Computed values

compound, system, functional, remark, work function Φ [eV]
HfSnSe₄, 2D form, DFT (PBEsol), -, 6.10
ZrSnSe₄, "2D form, -0.5% uniaxial strain along a shortest lattice vector", WC, -, 5.94
WVSe4, sheet, vdW-DF-C09, -, 5.59
WNbTe₄, "2D form, -1% biaxial strain in its plane", DFT (PBEsol), -, 4.74
CoCrS₂Br₂, 2D form, DFT (PBE), doubtful, 5.43
Pt₃SSe₂Te₃, 2D form, HSE06 hybrid DFT, doubtful: this k-mesh is coarse for a metal, 5.04
Cd₂PCl, "2D form, +2.4% uniaxial strain in its plane, at right angles to a shortest lattice vector", DFT (PBEsol), doubtful, 4.64
MoReS₄, "2D form, +1% biaxial strain in its plane", DFT (PBE), -, 4.43
Re₃S₄Se₂, 2D form, DFT (PBEsol), doubtful, 4.07
TaS₂, 2D form, DFT-LDA, -, 6.14
TiSeTe, 2D form, PW91, doubtful, 4.97
Nb₂Mo₂S₅Se₃, "2D form, +2% biaxial strain in its plane", DFT (PBE), -, 5.81